First-principles data

We ran r2SCAN+rVV10 on the reaction Al-O-H* + AlMe3 → Al-O-AlMe2* + CH4 (next cycle's ligand exchange; following O-H* + AlMe3 → O-AlMe2* + CH4 and then O-AlMe2* + H2O → O-AlMe(OH)* + CH4 and then O-AlMe(OH)* + H2O → O-Al(OH)2* + CH4; the grafted Al is bonded to one O and one OH of the surface) on α-cristobalite SiO2(101) with 4.9 single silanols per nm² (1.63 nm² cell) (remark: the reference surface relaxed to a lower form; the starting fragment isn't quite the equation's) and found that its length of the new Al-O bond in the product is 1.78 Å.

When the reaction O-H* + AlMe3 → O-AlMe2* + CH4 (first ligand exchange) on Si(111), with one OH on each top Si atom (lateral cell size 1.15 nm²) is calculated with r2SCAN+rVV10, the length of the new Al-O bond in the product is 1.75 Å.